First-principles data

the reaction CCHCH2CC* → CCHCHCC* + H* on Ru(0001) by rev-vdW-DF2 (remark: not checked against measurements) => reaction energy with each species adsorbed separately -0.19 eV